First-principles data

Q: What does r²SCAN+rVV10 give for (benzene)(1,3-cyclohexadiene)ruthenium adsorbed on a full inhibitor layer of bis(dimethylamino)dimethylsilane (bound by SiMe2(NMe2)2 + H* → SiC4H12N* + C2H7N; 2.1 per nm²), less one molecule per cell, on amorphous SiO₂ surface with an OH density of 4.1 nm⁻² (in-plane cell area 1.45 nm²) (remark: not checked against measurements; one patch of a glass that a learned potential made; the reference layer relaxed to a lower form; the slab has a lower form)?
A: The molecular adsorption energy (negative if bound) is -0.79 eV.

Q: What does ωB97M-V//r²SCAN+rVV10 give for trimethylamine adsorbed on non-crystalline Si₃N₄ with 4.3 surface NH₂ and 4.3 surface NH per square nanometer (in-plane cell area 1.16 nm²) (remark: not checked against measurements; one patch of a glass that a learned potential made; the slab has a lower form)?
A: The molecular adsorption energy (negative if bound) is -0.60 eV.

Q: What does rev-vdW-DF2//r²SCAN+rVV10 give for (cyclopentadienyl)tris(dimethylamido)hafnium adsorbed on a full inhibitor layer of 3-hexyne (bound by hexyne → C6H9* + ½ H2; 3.4 per nm²), less one molecule per cell, on bare W(110) (1.48 nm² cell) (remark: not checked against measurements)?
A: The molecular adsorption energy (negative if bound) is -1.03 eV.

Task: estimate the rev-vdW-DF2//r²SCAN+rVV10 result for MoCl5 adsorbed on a full inhibitor layer of ethanol (bound by EtOH + OH* → C2H5O* + H2O; 5.4 per nm²) on amorphous Al₂O₃ surface with an OH density of 7.2 nm⁻² (in-plane cell area 1.11 nm²) (remark: not checked against measurements; one patch of a glass that a learned potential made; the slab has a lower form).
Answer: molecular adsorption energy (negative if bound) -0.80 eV

Q: What does optB88-vdW//r²SCAN+rVV10 give for RuO4 adsorbed on a full inhibitor layer of pyridine (bound by pyridine → pyridine*; 2.5 per nm²) on bare Ru(0001) (1.57 nm² cell) (remark: not checked against measurements)?
A: The molecular adsorption energy (negative if bound) is -2.38 eV.

Q: What does rev-vdW-DF2//r²SCAN+rVV10 give for tetrakis(dimethylamido)hafnium adsorbed on a full inhibitor layer of methanethiol (bound by MeSH → CH3S* + ½ H2; 6.1 per nm²) on bare Cu(111) (1.48 nm² cell) (remark: not checked against measurements)?
A: The molecular adsorption energy (negative if bound) is -0.59 eV.

Q: What does ωB97M-V//r²SCAN+rVV10 give for HfCl4 adsorbed on adsorbate-free amorphous HfO₂ (in-plane cell area 1.19 nm²) (remark: not checked against measurements; one patch of a glass that a learned potential made; the adsorbed molecule has a nearly broken bond)?
A: The molecular adsorption energy (negative if bound) is -3.96 eV.

Task: estimate the optB88-vdW//r²SCAN+rVV10 result for tetrakis(dimethylamido)hafnium adsorbed on a full inhibitor layer of butanal (bound by butanal → C4H7O* + ½ H2; 5.9 per nm²) on bare Mo(110) (1.54 nm² cell) (remark: not checked against measurements).
Answer: molecular adsorption energy (negative if bound) -0.77 eV

Q: What does r²SCAN+rVV10 give for MoF6 adsorbed on a full inhibitor layer of pyridine (bound by pyridine → C5H4N* + ½ H2; 4.5 per nm²) on bare TiN(100) (1.78 nm² cell) (remark: not checked against measurements; its electronic state is in doubt; the adsorbed precursor is ionized, so this holds only at about one per cell)?
A: The molecular adsorption energy (negative if bound) is -2.36 eV.